crystal & space group & system & functional & remark & result \\
\hline
Sn_Si defect 0.6 Å beneath the Ni-terminated (100) surface of δ-Ni$_2$Si & - & tin atom shifts off its nominal site on relaxing, crystal axes b < a < c & BEEF-vdW on rescaled rev-vdW-DF2 geometries & the same calculation in rev-vdW-DF2 missed its lab check on pure metals; the clean slab may be magnetic & substitution energy referenced to solid α-Sn and solid Si 0.37 eV \\
single Re atom on freestanding pristine monolayer 1T-TiS$_2$ & - & - & rev-vdW-DF2 on r2SCAN+rVV10 geometries & not checked against measurements; a trap on the path costs more to leave & E$_b$ for penetration through the sheet, from the landing site 0.72 eV \\
TiOsSi & Ima2 & DFT-r2SCAN optimised structure, c$_0$ < a$_0$ < b$_0$ & r2SCAN + spin-orbit coupling & - & ballistic-limit conductance per cross-sectional area, current crossing the (001) plane 0.138 ×10¹⁵ S/m²; ballistic-limit conductance per cross-sectional area, current crossing the (100) plane 0.265 ×10¹⁵ S/m²; ballistic-limit conductance per cross-sectional area, current crossing the (010) plane 0.126 ×10¹⁵ S/m²; ballistic-limit conductance per cross-sectional area, current crossing the (110) plane 0.248 ×10¹⁵ S/m²; ballistic-limit conductance per cross-sectional area, current crossing the (101) plane 0.215 ×10¹⁵ S/m²; ballistic-limit conductance per cross-sectional area, current crossing the (011) plane 0.143 ×10¹⁵ S/m² \\
Cu at the Σ3 (112)[1-10] symmetric tilt grain boundary in fcc Rh & - & one solute atom per 0.71 nm² & DFT (PBEsol) & only its sign in r2SCAN was checked against measurements & Rice-Wang change in cleavage work per impurity atom (negative when embrittling), impurity left in place on cleavage -0.23 eV \\
a-Si$_3$N$_4$ with 4.3 NH$_2$/nm² and 4.3 NH/nm² & - & etch step (*N)2SiF2 + HF(g) → (*N)SiF3 + *NH (HF breaking the Si-N back bond, with a neighbouring group of the surface as the proton's relay; once the site has reacted with 1 HF; the site also has a dative bond to *NH), at the Si that starts bonded to F at 1.64, F at 1.68, N at 1.86, N at 1.96 and N at 1.97 Å, whose 1.86 Å bond breaks, 1.16 nm² cell & rev-vdW-DF2//r2SCAN+rVV10 & r2SCAN+rVV10 missed its lab check on barriers; its edge-sharing tetrahedra may be unusually reactive; one patch of a glass that a learned potential made; one site of one small amorphous model; other bonds change too; the surface is metastable, as it has a lower form & backward barrier 3.94 eV \\
C & Fd-3m & Cu on C's site & r2SCAN with HSE06 band edges & a charge may not be stable; this method missed its lab check & highest stable charge state 2 e \\
amorphous HfO$_2$ with 6.7×10¹⁴ OH/cm² & - & HfCl4 adsorbed on a full inhibitor layer of trimethoxy(phenyl)silane (bound by SiPh(OMe)3 + H* → SiC8H11O2* + CH4O; 2.5 per nm²), less one molecule per cell,, 1.19 nm² supercell & transition-state theory on ωB97M-V//r2SCAN+rVV10 & not checked against measurements; one patch of a glass that a learned potential made; the reference layer relaxed to a lower form; with estimated vibrations & Arrhenius parameter E$_a$ of molecular desorption at 250 °C 2.82 eV; log10 of the first-order rate constant for molecular desorption in s⁻¹ at 150 °C -15.3; log10 of the first-order rate constant for molecular desorption in s⁻¹ at 250 °C -8.9; log10 of the first-order rate constant for molecular desorption in s⁻¹ at 350 °C -4.5 \\
ion-pair process e⁻ + BH(AsH$_3$) → [BH]⁻ + [AsH$_3$]⁺ + e⁻ (gas phase) & - & - & PBE0-D3(BJ)//ωB97X-D3(BJ) & not checked against measurements; a ground state's spin is unsure; a species has a lower, rearranged form; the neutral has a lower form & minimum energy thermochemically required for the reaction at 0 K 10.15 eV \\
cubic scandia & Ia$\bar{3}$ & $\mathrm{V_{O}}$–$\mathrm{V_{Sc}}$ complex, most stable geometry for each charge state & DD-r2SCAN & not checked against measurements & (2-/3-) triple acceptor level above the valence band 6.06 eV; shift per unit pressure of the (-2/-3) defect level measured from the valence band edge, E$_T$ − E$_V$ 15 meV/GPa; pressure coefficient of the energy separation from the (-2/-3) level up to the CBM -7 meV/GPa \\
perovskite-phase SrTiO$_3$ with Ba occupying 1 of the Sr sites in 8 formula units & - & relaxed to zero stress, R3m symmetry & r2SCAN+rVV10 & not checked against measurements & effective co-ordination number of barium 12.0; largest barium shift from the ideal position 0.04 angstrom; average Ti–ligand bond length 1.950 angstrom; shortest bond distance involving titanium 1.900 angstrom; effective co-ordination number of titanium 5.9; largest titanium shift from the ideal position 0.09 angstrom \\
Mo$_3$Al & Pm$\bar{3}$n & $\mathrm{Al_{Mo}}$ & RPBE + dilute-defect thermodynamics & not checked against measurements & low-temperature effective formation energy at exact stoichiometry 1.26 eV \\
EI fragmentation SnH$_3$(NH$_2$) + e⁻ → [NH$_2$]⁺ + SnH$_3$ + 2e⁻ (gas phase) & - & - & r2SCAN-D4//ωB97X-D3(BJ) & not checked against measurements & minimum energy thermochemically required for the reaction at 0 K 13.99 eV \\
amorphous InGaZnO4 of low density (5.53 g/cm³) & - & O atom (bonded to 1 In and 2 Ga; 3.68 Å from the defect) at interstitial H (charge -1; as a hydroxyl; nearest metals Zn at 2.5 Å, Ga at 2.6 Å, In at 2.7 Å, Zn at 2.8 Å and Ga at 3.0 Å) & DFT (r2SCAN) & not checked against measurements; a learned potential made the glass; the structure isn't a minimum in HSE06; metals trap two of the electrons, and in HSE06 such forms are almost never as stable as charge +1; includes a lasting rearrangement of the glass; without the cell's charged background, about 0.2 eV higher per unit of positive charge; with the core hole its sign may differ & initial-state O 1s core-level binding energy shift relative to the O average in the defect-free film 0.17 eV; ΔE$_B$(O 1s, initial state) with respect to the same site in the defect-free cell -0.11 eV \\
amorphous indium zinc oxide with an atomic In:Zn ratio of 1:1 & - & Zn atom (neighbours O at 1.90, 1.95 and 2.00 Å; H at 1.69 Å; nearest metal In at 3.06 Å; 1.69 Å from the defect) at interstitial H (charge -1; as H on metal; nearest metals Zn at 1.7 Å, In at 1.8 Å, Zn at 2.5 Å, In at 2.8 Å and Zn at 3.3 Å) & HSE06 on r2SCAN geometries & such values missed their lab check; a learned potential made the glass; usually not the lowest form at this charge & ⁶⁷Zn quadrupolar coupling constant C_Q -18.2 MHz; quadrupole asymmetry parameter η 0.83 \\
the aqueous cleavage of the Si-F bond of Si(OH)2F-F by water & - & 3 further explicit waters, in pure water, associative path & ωB97M-V/C-PCM//B3LYP-D4 & this method missed its lab check & complexation free energy at 25 °C (reactant complex minus separated reactants) 7.4 kJ/mol; activation free energy from the separated reactants to the first transition state (Si–O bond formation) at 25 °C 27.1 kJ/mol; Gibbs free energy of the first intermediate (adduct) relative to the separated reactants at 25 °C 18.3 kJ/mol; free energy of the hydrogen-transfer transition state TS2 with respect to the isolated reactants at 25 °C 35.5 kJ/mol; G(INT2, adduct) − G(separated reactants) at 25 °C 37.4 kJ/mol; Gibbs free energy of the third transition state (Si–F cleavage with 2 H transfers) relative to the separated reactants at 25 °C 55.6 kJ/mol \\
α-gallium(III) oxide & - & $\mathrm{Mo_{Ga}}$, direction-averaged, q = +3, n$_{def}$ = 1e20 cm⁻³, carrier-phonon scattering not included & r2SCAN + T-matrix and Boltzmann transport & this method missed its lab check on dopants that give free carriers; the defect's scattering is probably a little low; the change in the bonds probably reaches beyond the atoms calculated & phonon thermal conductivity k$_{ph}$ at room temperature for a Casimir length of 20 nm 5.13 W/m·K; phonon thermal conductivity k$_{ph}$ at room temperature for a Casimir length of 100 nm 7.58 W/m·K; phonon thermal conductivity k$_{ph}$ at room temperature for a Casimir length of 1000 nm 11.1 W/m·K \\